Computed values

formula  case  theory  remark  result
volume diffusion of manganese in copper  -  r²SCAN+rVV10  the same calculation in r2SCAN missed its lab check  energy of substitutional Mn above the most favourable Mn configuration there 0.00 eV; energy of the Mn_Cu–V_Cu pair relative to the most stable Mn state there 1.23 eV
Mn diffusion along the coherent interface of Cu(111) with two sheets of h-BN  matched at 1:1 surface cells, rotated by 0°, BN strained by 0.7% and 0.7%  r²SCAN+rVV10  the same calculation in r2SCAN missed its lab check; an idealized interface  energy of substitutional Mn above the most favourable Mn configuration there 0.00 eV; energy of the Mn_Cu–V_Cu pair relative to the most stable Mn state there 0.95 eV; Mn interstitial(cy) energy relative to the Mn ground-state configuration there 1.21 eV